Simulation summary

Calculations on a free-standing (110) nanofilm (thickness 0.21 nm) of IrAl (space group Pm3̄m) (1 monolayer, 300 K, transport along [001]) with RPBE on rescaled r²SCAN geometries (remark: not checked against measurements) yield a ballistic electrical conductance per unit transverse length of 4.11 G₀/nm, an area-specific ballistic conductance G_bal/A of 1.48 ×10¹⁵ S/m², a bulk-normalized ballistic conductance per area of 4.30, a fraction of bulk conductivity at the same constant scattering time of 2.74 and a ratio of majority-spin to total ballistic conductance of 24 %.
With harmonic transition-state theory on rev-vdW-DF2, we obtain for decomposition of surface-bound BHOC(CH₃)(CHC(CH₃)(O)) to adsorbed acetylacetonate and adsorbed BH on molybdenum (321) (acac: acetylacetonate) (remark: this method missed its lab check on barriers) a log10 k_fwd (s⁻¹) at 200 °C of 8.9, a log10 k_fwd (s⁻¹) at 300 °C of 9.6, a log10 k_fwd (s⁻¹) at 400 °C of 10.1 and a log10 of the reverse reaction rate per site in s⁻¹ at unit coverages and 300 °C of 6.1.
With r²SCAN-D4/SMD//B3LYP-D4 with no outer waters, we obtain for the aqueous conversion of [Cu(H2O)4]⁺ (tetrahedral, singlet) to [Cu(H2O)3]⁺ (T-shaped, singlet) (any H2O consumed or released counted as liquid water) (remark: not checked against measurements) a standard-state Gibbs free energy change (25 °C) of -4.4 kJ mol⁻¹.
Calculations on the gas-phase reaction GaH2(SiMe3) → GaH2 + SiMe3 with a collision-limit estimate on CCSD(T)//PBE0-D3(BJ) (remark: not checked against measurements) yield an upper-limit estimate of log10(k∞ / s⁻¹) at T = 200 °C of -14.6, an upper-limit estimate of log10(k∞ / s⁻¹) at T = 300 °C of -9.0 and an upper-limit estimate of log10(k∞ / s⁻¹) at T = 400 °C of -5.1.